Simulation summary

* Ho2Au (No. 62): r²SCAN mean Bader charge (Ho) 1.35 e, mean Bader charge (Au) -2.70 e
* V12Ga3P (No. 47): r²SCAN mean Bader charge (V) 0.44 e, mean Bader charge (Ga) -1.19 e, mean Bader charge (P) -1.67 e
* Co3In2Ge2 (C2/m): r²SCAN mean Bader charge (Co) -0.24 e, mean Bader charge (In) 0.43 e, mean Bader charge (Ge) -0.07 e
* NiPt4Au (No. 123): r²SCAN mean Bader charge (Ni) 0.50 e, mean Bader charge (Pt) -0.14 e, mean Bader charge (Au) 0.04 e
* BaCuP2 (No. 10): r²SCAN mean Bader charge (Ba) 1.36 e, mean Bader charge (Cu) 0.08 e, mean Bader charge (P) -0.72 e
* RbCu2HgCl6 (No. 2): r²SCAN+U+rVV10 mean Bader charge (Rb) 0.88 e, mean Bader charge (Cu) 0.82 e, mean Bader charge (Hg) 0.87 e, mean Bader charge (Cl) -0.56 e
* C2H5N3O4S2 (P212121): r²SCAN+rVV10 mean Bader charge (C) 0.81 e, mean Bader charge (H) 0.49 e, mean Bader charge (O) -1.39 e, mean Bader charge (N) -0.98 e, mean Bader charge (S) 2.23 e
* NaLaSe2 (No. 166): r²SCAN+rVV10 mean Bader charge (Na) 0.86 e, mean Bader charge (La) 1.84 e, mean Bader charge (Se) -1.35 e